Computed values

Crystal  Space group  Method  Volume per atom [Å³ per atom]
BaMgAu₂Zn  F222, No. 22  DFT-PBEsol  23
GeSn₂Se₂Te  P3m1, No. 156  DFT-PBEsol  26